- Ir(CH$_{2}$CHCH$_{2}$)(CH$_{2}$CHCH)* fragmentation step giving Ir(CH$_{2}$CHCH$_{2}$)* + CH$_{2}$CHCH* on an IrAl(110) slab with an Al/Ir mixed termination: r2SCAN+rVV10//rev-vdW-DF2 (remark: the same calculation in rev-vdW-DF2 missed its lab check) activation barrier from the adsorbed reactant 1.39 eV